1. Mo3Si in Pm-3n, dissolved Ir, rich limits set by the pure elements or spontaneous vacancies, ignoring other compounds: optB86b-vdW on r2SCAN geometries (remark: the same calculation in r2SCAN missed its lab check; this route is in doubt) equilibrium activation energy of diffusion by Mo vacancies, from its most stable site (Mo-rich) 5.23 eV, equilibrium activation energy of diffusion by Mo vacancies, from its most stable site (Si-rich) 3.75 eV